The (01-15) surface of Sr3V2O8 in R-3m (ending in O over 2 O) was studied in r2SCAN, where its displacement of surface oxygen atoms away from the middle of the slab equals 0.04 angstrom. YLa3O6(111) surface in Ia-3, #206 (terminated by 3 O over 3 O and 3 O, from the bulk band edges) was studied in r2SCAN, where its electron affinity χ equals 1.78 eV. Within r2SCAN, the (10-11) surface of C14 YOs2 in P63/mmc (ending in YOs over Y) is found to have a WF of 2.95 eV. A self-trapped hole in barium zirconium borate (BaZr(BO3)2) in R-3, #148 was studied in r2SCAN, where its energy gain upon self-trapping equals 0.74 eV, its energy level above the valence band maximum equals 2.05 eV and its distortion energy E_dist equals 1.31 eV.